Calculated properties

At the DFT-HSE06 level, tetragonal MgZnSr$_4$ [P4/mmm] shows a N(E) within ~0.2 eV of E$_F$ of 0.770 states/eV per atom, a Hill shear modulus of 10.13 GPa, an isotropic Young's modulus in the Voigt–Reuss–Hill (VRH) scheme of 25.24 GPa, a C11 of 29.80 GPa, a C12 of 8.73 GPa and a C13 of 12.28 GPa.
According to DFT-PBEsol, tetragonal SnGdN [P4/nmm] (P = 0.5 GPa) (remark: without LO-TO splitting) has a highest optical phonon frequency at Γ of 530 1/cm.
At the DFT-r2SCAN level, monoclinic Rb$_2$H$_2$SSe [Pm] shows a hole effective mass m$_h$* harmonically averaged over directions of 1.049 m_0.
According to r2SCAN+D3(BJ), tetragonal Li$_2$K$_2$SeTe [P4mm] (uniaxial [110] strain of +1.2%) has a static k value of 7.9.